Computed values

formula, symmetry, case, functional, remark, result
"OH-terminated α-cristobalite SiO₂(101) (single silanols, 4.9 OH/nm²)", -, "MoO2Cl2 adsorbed on a full inhibitor layer of (dimethylamino)trimethylsilane (bound by SiMe3(NMe2) + H* → SiC3H9* + C2H7N; 2.5 per nm²), less one molecule per cell,, cell footprint 1.63 nm²", transition-state theory on HSE06-D3(BJ)//r2SCAN+rVV10, not checked against measurements; with estimated vibrations, Arrhenius activation energy of molecular desorption at 400 °C 0.83 eV; log10 of the rate coefficient for molecular desorption in s⁻¹ at 250 °C 10.1; log10 of the rate coefficient for molecular desorption in s⁻¹ at 400 °C 11.9; log10 of the rate coefficient for molecular desorption in s⁻¹ at 550 °C 13.0
fourth intermediate in the aqueous cleavage of the Si-N bond of Si(NH2)2F-NHSiH3 (a cluster model of silicon nitride) by HF2⁻ with NH4⁺, -, "3 further explicit waters, etchant at 1 mol/L, its parts already together, associative path; at this point: adduct", ωB97M-V/SMD//B3LYP-D4, -, Wiberg bond order between the central Si and the leaving N 0.49; IAO charge on the central Si atom 1.89 e; IAO partial charge of the leaving nitrogen atom -0.99 e
amorphous HfO₂ with a surface OH density of 6.7 nm⁻², -, "O atom (bonded to H and C, and to Hf of the surface; donating an H bond to O) of intact adsorbed hexafluoroacetylacetone (enol), surface concentration Γ = 0.84 nm⁻²", r2SCAN+rVV10, "one small patch, and a learned potential made the glass; at best metastable, as a reacted form is lower; a bond of the surface opens", O-H bond distance 0.99 Å; O-C bond distance 1.43 Å; r(O_ads–Hf_surf) 2.39 Å; r(H···O) as hydrogen-bond donor 1.78 Å; height above the topmost non-hydrogen atom of the adsorbate-free surface -1.1 Å
"In-Ga-Zn oxide (amorphous, 5:1:6 metal atomic ratio)", -, "O atom (neighbours Zn at 1.95 Å (which has 4 O), Zn at 1.97 Å (4 O), In at 2.03 Å (5 O); 2.95 Å from the defect) at an O vacancy holding one H (charge -1; as H on metal; the missing O was bonded to 1 In, 1 Ga and 1 Zn; nearest metals Ga at 1.6 Å, In at 2.2 Å, Zn at 2.9 Å, In at 3.3 Å and In at 3.5 Å)", DFT-r2SCAN, "not checked against measurements; a learned potential made the glass; it may ionize in a larger cell; metals trap two of the electrons, and in HSE06 such forms are almost never as stable as charge +1; without the cell's charged background, about 0.2 eV higher per unit of positive charge; with the core hole its sign may differ", initial-state contribution to the O 1s binding energy shift from the average over O atoms in the defect-free film -0.53 eV; defect-induced initial-state shift in the O 1s binding energy of the same atom -0.72 eV
"model native oxide of W: a-WO₃, 4.1 OH nm⁻²", -, "reaction O-H* + MoO2Br2 → O-MoO2Br* + HBr, cell footprint 1.46 nm²", r2SCAN+rVV10, one patch of a glass that a learned potential made, newly formed Mo-O bond length in the product 1.91 Å
cubic Li, "Im-3m, no. 229", at the r2SCAN equilibrium geometry, LAK, -, mean Fermi velocity v_F 9.94 ×10⁵ m/s
the gas-phase ion-pair formation e⁻ + PbOCl → PbCl⁺ + O⁻ + e⁻, -, -, B2GP-PLYP-D3(BJ)//ωB97X-D3(BJ), not checked against measurements, 0 K thermochemical threshold energy 8.59 eV
Si-I, -, "zinc at an interstitial site (Znᵢ), charge +1, spin 1/2, about Td symmetry, nucleus: Si with 4 Si at 2.35 to 2.36 Å, 4.54 Å from the atom with the most spin, mean of 12 alike", DFT-HSE06, probably depends on the cell's size, local spin population from Voronoi analysis 0.010 electrons; site-projected net spin of p character (PAW sphere) 0.002 electrons
amorphous InGaZnO₄ quenched at 270 K/ps, -, "O atom (of a hydroxyl; neighbours Ga at 1.86 Å (which has 4 O); H at 0.974 Å; 0.97 Å from the defect) at interstitial H (charge -1; as a hydroxyl; nearest metals Ga at 2.2 Å, Ga at 2.3 Å, Ga at 2.6 Å, Zn at 2.7 Å and Ga at 2.8 Å)", DFT-r2SCAN, "not checked against measurements; a learned potential made the glass; metals trap two of the electrons, and in HSE06 such forms are almost never as stable as charge +1; includes a lasting rearrangement of the glass; without the cell's charged background, about 0.2 eV higher per unit of positive charge; with the core hole its sign may differ", initial-state contribution to the O 1s binding energy shift from the average over O atoms in the defect-free film 0.32 eV; defect-induced initial-state shift in the O 1s binding energy of the same atom 0.89 eV
bare RuAl(110), -, "surface Ru atom (bonded to 6 Al and 4 Ru, and to Cl of the adsorbate; level with the adsorbate-free surface's top heavy atom; one of 2 alike) beside reacted SiMe2Cl2 (split into C2H6Si (on Ru) and 2 × Cl (on Al and Ru)), coverage 1.00 per nm²", PBEsol ΔSCF on r2SCAN+rVV10 geometries, "its lab check passed, but had no case like this; other products may be lower", XPS chemical shift of Ru 3d5/2 from the substrate component -0.08 eV
reaction Ni(PF3)4(g) + Si2Cl6(g) + 3 H2(g) → NiSi2(s) + 4 PF3(g) + 6 HCl(g), -, -, r2SCAN+rVV10//rev-vdW-DF2, "this method missed its lab check, putting depositions too far uphill", "ΔE_el for the reaction 6.13 eV; free energy of reaction, ΔG_r, at 200 °C and a partial pressure of 1 bar for each gas 2.17 eV; free energy of reaction, ΔG_r, at 300 °C and a partial pressure of 1 bar for each gas 1.40 eV; free energy of reaction, ΔG_r, at 400 °C and a partial pressure of 1 bar for each gas 0.65 eV"
B on Si's site with added H near the interface of HfO2/SiO2 on Si0.75Ge0.25(001) strained to Si, -, "3.1 Å into the Si0.75Ge0.25 from interface 1, the upper (001) face of Si0.75Ge0.25 against SiO2", DFT-HSE06, one site in one model; not checked against measurements, "hydrogen binding energy (positive when bound, relative to the free atom) for a charge-conserving reaction at q = -1 1.25 eV; energy released on binding a free H atom when E_F lies at the top of the Si₀.₇₅Ge₀.₂₅ valence band 2.18 eV; binding energy with respect to free atomic hydrogen for a mid-gap Fermi level in Si₀.₇₅Ge₀.₂₅ (positive means favourable) 1.72 eV; binding energy with respect to free atomic hydrogen for a Fermi level at the Si₀.₇₅Ge₀.₂₅ conduction-band edge (positive means favourable) 1.26 eV"
monoclinic palladium bismuth sulfide Pd₃Bi₂S₂, "C2/m, no. 12", "crystal structure from r²SCAN, lattice constants ordered c < b < a", DFT-r2SCAN, -, mean Fermi velocity v_F 6.45 ×10⁵ m/s
"In-Ga-Zn oxide (amorphous, 1:1:2 metal atomic ratio)", -, "O atom (bonded to 2 In, 1 Ga and 1 Zn at 1.85 to 2.38 Å), pristine, quenched model 5", DFT-r2SCAN, such values missed their lab check; a learned potential made the glass, C_Q (e²qQ/h) of ¹⁷O 3.42 MHz; EFG tensor asymmetry 0.32
the reaction SiHCH3* → CH3* + SiH* on Si-terminated PtSi(011) (axes b < a < c), -, -, rev-vdW-DF2, "this method missed its lab check; a stray imaginary mode, so a lower structure may lie near", forward activation barrier from the adsorbed reactant 1.02 eV
the gas-phase reaction Al(CH3CH(CH2)CH3)Cl2 → AlHCl2 + CH3C(CH2)CH3, -, -, transition-state theory on r2SCAN-D4//PBE0-D3(BJ) with Lindemann falloff, the same calculation in ωB97M-V missed its lab check on main-group rates; the saddle lies below the separated products, base-10 logarithm of the reaction rate constant in s⁻¹ at 300 °C in N₂ at 100 Pa 2.9
"Al₂O₃ (amorphous, 7.2 surface F per nm²)", -, "surface Al atom (bonded to F and 3 O; 1.6 Å below the adsorbate-free surface's top heavy atom) beside intact adsorbed H2S, surface concentration Γ = 0.90 nm⁻²", HSE06 ΔSCF on r2SCAN+rVV10 geometries, "its lab check passed, but had no case like this; one small patch, and a learned potential made the glass; the surface is metastable, as it has a lower form; its calibration, in a metal, may not carry over; a bond of the surface opens", Al 2p3/2 XPS peak position on a binding-energy scale zeroed at the adsorbate-free surface's vacuum level and calibrated with one measured line 81.07 eV
"Si–O bond-breaking reaction in H₃PO₄-assisted aqueous hydrolysis of a low-k organosilicate, modeled by the Si(OSiH₃)₂(CH₃)-OSiH₃ cluster", -, "3 additional explicit H₂O, etchant at 1 mol L⁻¹, alternative pathway (direct, no adduct) rather than the lowest found", PBE0-D3(BJ)/SMD//B3LYP-D4, this method missed its lab check, "effective activation Gibbs energy at 25 °C (maximum rise above the lowest preceding minimum, reactants included) 104.0 kJ mol⁻¹"
cubic intermetallic NiAl, "Pm-3m, no. 221", "[1-11] step on the (110) surface, non-reconstructed, one atomic layer in height", LDA on rescaled PBEsol geometries, the same calculation in r2SCAN+rVV10 missed its lab check, ratio of this step's formation energy per unit length to that of the step along [001] 1.52; isolated-step energy per unit length (extrapolated from terrace widths of 5.8 to 12.9 Å) 140.2 meV/Å
gaseous Ru(NH2)3, -, name: triamidoruthenium, binary-encounter-Bethe (BEB) theory on Hartree-Fock orbitals with an ωB97M-V threshold, not checked against measurements; Hartree-Fock's electronic state may differ from DFT's, total electron-impact ionization cross section at 70 eV 13.2 Å²; total electron-impact ionization cross section at 100 eV 13.0 Å²; total electron-impact ionization cross section at 200 eV 10.6 Å²; total electron-impact ionization cross section at 500 eV 6.39 Å²; total electron-impact ionization cross section at 1000 eV 3.92 Å²
"reaction BBB(a) → B2(a) + B(a) on δ-Ni₂Si(100), Ni termination, b < a < c axis convention", -, -, r2SCAN+rVV10//rev-vdW-DF2, not checked against measurements, ΔE_rxn (species adsorbed separately) 0.40 eV
Mo(110)-(2×1) with 0.5 ML of O in threefold hollow sites, -, "C atom (in C2H5; bonded to 2 H and C, and to 2 Mo of the surface) of reacted AlEt3 (split into C4H10Al (on O) and C2H5 (on Mo)), surface concentration Γ = 0.89 nm⁻²", RPBE ΔSCF on r2SCAN+rVV10 geometries, "its lab check passed, but had no case like this; other products may be lower", C 1s core-electron binding energy (CEBE) from E_F on a scale anchored to one measured line 283.62 eV
the gas-phase dissociation InCl(OH) → InCl + OH, -, -, CCSD(T)//ωB97X-D3(BJ), not checked against measurements, dissociation energy at 0 K 1.59 eV
reaction Ti(CH3CH(CH3)O)4(g) + 27/11 Al(CH3)3(g) → TiAl(s) + 16/11 Al(CH3CH(CH3)O)(CH3)2(g) + 28/11 CH3CHCH2(g) + 7/11 CH3CCH(g) + 28/11 CO(g) + 147/22 H2(g), -, -, ωB97M-V with measured sublimation enthalpies and rev-vdW-DF2's formation energy of the solid, this method missed its lab check, reaction enthalpy ΔH at T = 298 K 8.90 eV
0.25 ML O(fcc)/Ir(111)-(2×2), -, "surface Ir atom (bonded to 9 Ir, and to I of the adsorbate; 1.2 Å below the adsorbate-free surface's top heavy atom; one of 2 alike) beside reacted SiH2I2 (split into HISi (on Ir and O), OH (with O from the slab, with no bond to the surface) and I (on Ir)), surface concentration Γ = 0.98 nm⁻²", RPBE ΔSCF on r2SCAN+rVV10 geometries, "its lab check passed, but had no case like this; other products may be lower", Ir 4f7/2 core-electron binding energy (CEBE) from E_F on a scale anchored to one measured line 60.32 eV; XPS chemical shift of Ir 4f7/2 from the substrate component -0.49 eV
an O vacancy with added H near the interface of amorphous Al2O3 on amorphous InGaZnO4, -, 2.0 Å into the amorphous Al2O3 from interface 1, DFT-HSE06, "one site in one model; a lower structure may be missing; the passivant doesn't stay bonded at the defect; binding against interstitial H probably comes from the glass's unlike sites, not an attraction; includes a wider rearrangement of the stack; its depth differs with its charge; not checked against measurements", "E_bind (> 0 if bound) relative to interstitial H 5.2 Å into amorphous Al₂O₃, E_F at mid-gap (a-InGaZnO₄) 1.55 eV"
wurtzite-type AlN with lutetium substituted on 8.33% of the cation sites, -, "(0001) film, biaxial strain ε = -2%, one quasi-random cation arrangement in an Al₄₄Lu₄N₄₈ cell", DFT-PBEsol, not checked against measurements, open-circuit longitudinal sound velocity along the c axis 9.46 km/s
an isolated pair of neutral Ne and Te atoms, -, "lowest electronic state found, classical scattering by the repulsive part of the potential, Te striking Ne at rest, by laboratory energy", scalar-relativistic r2SCAN, not checked against measurements, S_n at 732 eV 594 eV Å²; S_n at 2197 eV 1090 eV Å²; S_n at 7323 eV 1780 eV Å²; S_n at 21970 eV 2500 eV Å²
clean Ru(0001) surface, -, "reaction Ru(EtCp)2 → C14H17Ru* + H* (by C-H scission; Ru(EtCp)2 = bis(ethylcyclopentadienyl)ruthenium) at a full inhibitor layer of 1,3-dimethylimidazol-2-ylidene (bound by IMe → C5H7N2* + ½ H2; 3.8 per nm²), 1.57 nm² periodic slab, gas held at 10 Pa", transition-state theory on rev-vdW-DF2//r2SCAN+rVV10, not checked against measurements; a higher saddle may lie on the way; with estimated vibrations, "activation energy of the reaction from the adsorbed state, from the local Arrhenius slope at 250 °C 2.68 eV; log10 of the surface reaction rate constant relative to the adsorbed state, k in s⁻¹, T = 250 °C -13.0; log10(k_rev/s⁻¹) at 250 °C 10.8; log10 of the probability of reaction per gas-surface collision at 250 °C -26.6"
zincblende InP, "F-43m, no. 216", "oxygen-cadmium pair (O_P–Cd_In), 0 charge state, C_3v configuration", DFT-r2SCAN, the structure may be metastable in r2SCAN, "average O–In bond length (3 bonds of the defect O, 64-site supercell, single k-point) 2.213 Å; total spin magnetic moment 0 μ_B"
dissociative ionization of gas-phase BCl₃(OH₂) by electron impact to give BCl₂(OH₂)⁺ + Cl + 2e⁻, -, -, ωB97M-V//ωB97X-D3(BJ), not checked against measurements, 0 K thermochemical threshold energy 10.62 eV
reaction ScCp3* + H* → ScCp2* + CpH* on Al/Sc-terminated Al3Sc(111), -, -, r2SCAN+rVV10//rev-vdW-DF2, this method puts whole depositions too far uphill, ΔE_rxn (species adsorbed separately) 0.03 eV